1. amorphous In-Ga-Zn oxide (In:Ga:Zn = 1:3:6), O atom (bonded to 2 Ga and 2 Zn; 3.71 Å from the defect) at interstitial H (charge +1; as a hydroxyl; nearest metals Ga at 2.4 Å, Ga at 2.5 Å, Zn at 2.6 Å, Zn at 2.7 Å and Ga at 2.9 Å): r²SCAN (remark: not checked against measurements; a learned potential made the glass; without the cell's charged background, about 0.2 eV higher per unit of positive charge; with the core hole its sign may differ) O 1s XPS binding energy shift (initial-state approximation) referenced to the mean of all O sites in the defect-free film 0.62 eV, O 1s binding energy shift without final-state effects, relative to the same atom in the absence of the defect 0.13 eV
2. bare IrO2(110), etch step CCl4(g) → CCl3 (on 1 Ir) + Cl (on 1 Ir), where the CCl3 is held only through its Cl, with no bond from its C to the surface (CCl4 breaking its C-Cl bond), 1.20 nm² cell: transition-state theory on rev-vdW-DF2//r2SCAN+rVV10 (remark: not checked against measurements) common logarithm of the elementary-step rate constant in s⁻¹ at 25 °C, referenced to the adsorbed state 10.4, common logarithm of the elementary-step rate constant in s⁻¹ at 250 °C, referenced to the adsorbed state 11.6, common logarithm of the elementary-step rate constant in s⁻¹ at 600 °C, referenced to the adsorbed state 12.3
3. amorphous SiO₂ with an OH coverage of 4.1 nm⁻², etch step (*O)2Si(OH)2 + HF(g) + HF(g) → (*O)SiF(OH)2 + *OH + HF(g) (HF breaking the Si-O back bond, with a second HF as the proton's relay), Si site with initial Si–O bond lengths of 1.60, 1.63, 1.64 and 1.64 Å, cell area 1.45 nm²: ωB97M-V//r2SCAN+rVV10 (remark: not checked against measurements; a better way to the gas may need less; one patch of a glass that a learned potential made; one site of one small amorphous model; the surface is metastable, as it has a lower form) desorption energy (E_des) of the gas-phase product 0.27 eV
4. (110) superlattice composed of the perovskites SrTiO₃ and SrHfO₃, alternating slabs 3 and 1 cation planes thick, cell and ions relaxed without stress, sp. gr. P21, pseudocubic axes ordered a ≤ b: DFT-LDA (remark: not checked against measurements; the cell is polar, so this may be a frozen ferroelectric's response; omits the quantum motion that keeps real SrTiO3 non-polar) polarization P from ionic displacements and formal charges 11.9 μC/cm²
5. a-GaZnO (Ga:Zn = 1:1), Ga atom (bonded to 4 O; 3.04 Å from the defect) at interstitial H (charge -1; as a hydroxyl; nearest metals Ga at 2.3 Å, Zn at 2.4 Å, Zn at 2.6 Å, Zn at 2.7 Å and Zn at 2.9 Å): r²SCAN (remark: such values missed their lab check; a learned potential made the glass; metals trap two of the electrons) nuclear quadrupole coupling constant C_Q of ⁷¹Ga 20.0 MHz, EFG tensor asymmetry 0.38
6. Ga7AlAs8 [F-43m], Si on Al's site, an ordered alloy, in the growth that favours it most, with chemical potentials relative to the elements of -0.16 eV for Si and -1.16 eV for Al: r2SCAN with HSE06 band edges + a hydrogenic model with r2SCAN's band mass (remark: not checked against measurements) ΔEf(q = 0) with the Fermi energy at the VBM 1.06 eV
7. amorphous InGaZnO_x (In/Ga/Zn molar ratio 1/4/1), O atom (bonded to 3 Ga and 1 Zn; 3.29 Å from the defect) at interstitial H (charge +1; as a hydroxyl; nearest metals Ga at 2.3 Å, Zn at 2.4 Å, Zn at 2.4 Å, Ga at 2.7 Å and Ga at 3.0 Å): LAK on r2SCAN geometries (remark: such values missed their lab check; a learned potential made the glass) NQCC C_Q for ¹⁷O -2.45 MHz
8. tetragonal magnesium zinc selenide (MgZnSe₂) [P4̄m2, No. 115], zinc-site silicon, atomically ordered alloy: HSE shortest Si–Se bond length, q = 0 2.39 angstrom, distance of the Si atom from the lattice site, charge 0 1.60 angstrom
9. bare, unpassivated (001) surface of the C54 polymorph of TiSi₂, C atom (bonded to 3 H and Zn, and to Ti of the surface; one of 2 alike) of intact adsorbed ZnMe2, adsorbed at a surface density of 0.64 × 10¹⁴ per cm²: r2SCAN+rVV10 (remark: the thin slab distorts; the surface is metastable, as it has a lower form) d_min(C–H) 1.09 angstrom, max. C-H bond distance 1.11 angstrom, bonded C–Zn distance 2.03 angstrom, adsorbate–surface C–Ti bond length 2.55 angstrom, vertical offset Δz from the highest non-H atom of the pre-adsorption surface 2.6 angstrom
10. oxygen vacancy (V_O) in the vicinity of the SiO₂/Si(001) interface, 5.9 Å into the amorphous SiO2 from interface 1, total charge 0, reaction: Si-Si + a free H atom → Si• + H-Si, or a bridge of H: HISS (remark: one path at one site in one model; an end point may not be fully relaxed; may include a change elsewhere in the stack; not checked against measurements) final-state energy vs. neutral site plus a gas-phase H atom -0.78 eV
11. amorphous InGaZnO_x (In/Ga/Zn molar ratio 1/2/1), O atom (neighbours Zn at 1.97 Å (which has 5 O), In at 2.06 Å (5 O), In at 2.12 Å (6 O)), no defects, quench #7, broadening = 1 eV, energy calibrated to expt. ZnO peak: LAK with a full core hole on r2SCAN geometries (remark: not checked against measurements; a learned potential made the glass) maximum cross-section σ_max of the 1st of 3 O K-edge absorption peaks 0.84 Mb, cross section at the 2nd of 3 maxima in the O K-edge NEXAFS 0.58 Mb, peak absorption cross section σ_peak at the oxygen K edge (3rd peak out of 3) 0.44 Mb
12. amorphous InGaZnO_x (In/Ga/Zn molar ratio 2/1/1), O atom (neighbours Ga at 1.88 Å (which has 4 O), Ga at 2.01 Å (4 O), Zn at 2.07 Å (4 O), In at 2.24 Å (5 O); 2.52 Å from the defect) at an O vacancy (charge +2; the missing O was bonded to 2 Ga and 1 Zn; nearest metals Ga at 1.8 Å, Zn at 1.9 Å, Ga at 2.7 Å, Ga at 2.7 Å and Ga at 3.4 Å): r²SCAN (remark: not checked against measurements; a learned potential made the glass; without the cell's charged background, about 0.2 eV higher per unit of positive charge; with the core hole its sign may differ) O 1s XPS binding energy shift (initial-state approximation) referenced to the mean of all O sites in the defect-free film 1.04 eV, O 1s binding energy shift without final-state effects, relative to the same atom in the absence of the defect 1.07 eV
13. interstitial O in amorphous Ga-Zn oxide (Ga:Zn = 2:1), at a site where it rests at charge 0 as a peroxide ion, with O bonded to Ga at 1.96 Å, Zn at 2.02 Å, and O bonded to Zn at 1.98 Å, Ga at 1.98 Å: DD-PBE0 (remark: a learned potential made the glass; not checked against measurements, and a related check on crystals missed; one site in one model; includes a lasting rearrangement of the glass) trap depth Ec − Et (0/2−) 2.22 eV, trap level Et − Ev (0/2−) 2.27 eV
14. Y-O bond-breaking step in wet etching of Y₂O₃ (modeled by the Y(OH)₂(H₂O)-OY(OH)₂(H₂O) cluster) by liquid water, hydrolysis in pure H₂O, 3 explicit waters in addition to the reactants: ωB97M-V/C-PCM//B3LYP-D4 (remark: this method missed its lab check; the metal has fewer neighbors than in many solids, so may react far more easily than its film; the metal may hold too few waters; ωB97M-V's barriers on metals are below measured ones; forms with a further bridge, which can be much lower, were left out) free energy of activation ΔG_act (25 °C, max. rise from reactants or any prior minimum) 50.1 kJ/mol, decadic logarithm of the Eyring–Polanyi rate per bond in s⁻¹ at 25 °C in neat water 4.0
15. rutile SnO2 [P42/mnm], Cr on Sn's site, net spin 2 μB at charge +2 and 1 μB at charge +1: HSE (remark: the spin is unsure; such barriers missed their lab check, and real ones can be far lower) classical activation energy for hole capture at charge +1, from the CC diagram 0.18 eV
16. zincblende SiGe, silicon-site tantalum, an ordered alloy, charge 0, spin 1/2, about D2d symmetry, nucleus: Ta with 4 Ge at 2.53 Å, part of the defect and with the most spin: HSE (remark: transition-metal guests' couplings missed their lab check; much of the isotropic part may be the PAW potential's error; the PAW potential made test molecules' isotropic parts too large; the orbital term is left out, and may be large; the isotropic part lacks core polarization; in a test radical the isotropic part was over 25% off the all-electron value) smallest-magnitude principal value of the ¹⁸¹Ta hyperfine coupling tensor -65.7 MHz, tantalum-181 hyperfine A-tensor principal value of intermediate magnitude -65.7 MHz, ¹⁸¹Ta A-tensor principal component with the largest absolute value -207 MHz
17. Si–O bond-breaking step in the wet etching of SiO₂ (modeled by the Si(OSiH₃)(OH)F-OSiH₃ cluster) by aqueous HF with H₃PO₄, 3 extra explicit H2O, [preassociated etchant] = 1 M, associative mechanism: ωB97M-V/SMD//B3LYP-D4 (remark: this method missed its lab check; a structure keeps a stray imaginary mode) free energy of intermediate 1 (adduct) at 25 °C with respect to the separated reactants 25.5 kJ/mol
18. pristine W(110), C atom (in C5H5; bonded to H and 2 C, and to W of the surface; C-C 1.47 to 1.48 Å, C-surface W 2.36 Å; one of 2 alike) of the adsorbed product of the step CoCp2 → Co(C5H5)* + C5H5*, adsorbed at a surface density of 0.88 × 10¹⁴ per cm²: r2SCAN+rVV10 (remark: the product may have lower forms) bonded C–H distance 1.08 angstrom, vertical offset Δz from the highest non-H atom of the pre-adsorption surface 2.1 angstrom
19. Si-site C complexed with H in the vicinity of the Si(001)–HfO₂ interface, in the silicon, 3.2 Å away from interface 1 with HfO₂, top (001) face: HSE (remark: one site in one model; the passivant doesn't stay bonded at the defect; its depth differs with its charge; not checked against measurements) binding energy ΔEb at EF − EV(Si) = 0 (reference: H interstitial 7.9 Å into the Si, positive for a bound state) 1.97 eV, binding energy relative to interstitial H at a depth of 7.9 Å in the Si (positive if bound) with the Fermi level at Si midgap 1.97 eV
20. homogeneous gas-phase protolytic reaction between CoCl₂ and HCOOH producing Co(HCOO)Cl and HCl: transition-state theory with Eckart tunneling on ωB97M-V//ωB97X-D3(BJ) (remark: this method missed its lab check on rates; overstated, as the saddle lies below the reactants) log₁₀ reaction probability per collision (100 °C, high-pressure limit) -1.5, log₁₀ reaction probability per collision (200 °C, high-pressure limit) -1.9, log₁₀ reaction probability per collision (300 °C, high-pressure limit) -2.2, log₁₀ reaction probability per collision (400 °C, high-pressure limit) -2.4
21. interstitial H in amorphous Sn-Zn oxide (Sn:Zn = 1:2), 154-atom sample no. 2: HSE06 (relaxed in HSE06) (remark: a learned potential made the glass; the activation energy is too high, to judge by measurements on In-Ga-Zn oxides) long-range migration barrier from the lowest-energy site, charge state +1 1.34 eV
22. a-InZnO (In:Zn = 1:5), In atom (bonded to 5 O at 2.09 to 2.18 Å), no defects, quench #5: HSE06 on r2SCAN geometries (remark: such values missed their lab check, which had only other elements; a learned potential made the glass) indium-115 quadrupolar coupling C_Q 214 MHz
23. pristine Mo(110), W atom (bonded to 4 N, and to Mo of the surface) of intact adsorbed W(NtBu)2(NMe2)2, adsorbed at a surface density of 0.65 × 10¹⁴ per cm²: RPBE ΔSCF on r2SCAN+rVV10 geometries (remark: not checked against measurements; partly dissociated, with a bond stretched by over 18%; at best metastable, as a reacted form is lower; less sure for a transition metal in a compound) core-level W 4f7/2 binding-energy shift (relative to W bonded to 4 N in gaseous W(NtBu)2(NMe2)2, after adding the adsorbate-free surface's work function) -1.54 eV
24. homogeneous gas-phase protolytic reaction between RuCl₂(CO)₃ and CH₃OH producing Ru(CH₃O)Cl(CO)₃ and HCl: ωB97M-V//ωB97X-D3(BJ) (remark: this method missed its lab check on transition metals' reaction enthalpies) H(products) − H(reactants) at 298 K 56.9 kJ/mol, ΔG of reaction at 100 °C and 1 bar 63.8 kJ/mol, ΔG of reaction at 200 °C and 1 bar 65.5 kJ/mol, ΔG of reaction at 300 °C and 1 bar 67.1 kJ/mol, ΔG of reaction at 400 °C and 1 bar 68.5 kJ/mol